PBEsol gives an ultrathin sheet of NbSnSe₄ (at the lattice parameters of NbSnS₄) a theoretical band gap of 0.00 eV.